compound  system  functional  remark  result
amorphous InGaZnO₄ with 6.9 OH/nm²  band of the Ga-O stretch of OH bonded to Ga (mixed with the Al-C stretch of CH3 bonded to Al; the higher in wavenumber of 2 such; 2 modes per cell) at the reacting site after the step O-H* + O-AlMe2* → (O)2AlMe* + CH4 (earlier: AlMe3 monomer binds at O-H and loses Me as CH4), simulation cell of 1.2 nm²  r²SCAN+rVV10  one small patch, and a learned potential made the glass; noisy force constants; the product may have lower forms  bond-parallel Cartesian force constant k∥ between the two bonded atoms 20.7 eV/Å²; weight of the assigned motion in the band 48 %
bare Ir(111) surface  band of the antisymmetric C-H stretch of CH3 bonded to C (4 modes per cell) at the reacting site after the step ZnEt* → Zn* + Et* (earlier: ZnEt2 dissociates at its bond to Et), simulation cell of 1.0 nm²  r²SCAN+rVV10  noisy force constants; the product may have lower forms  bond-parallel Cartesian force constant k∥ between the two bonded atoms 28.2 eV/Å²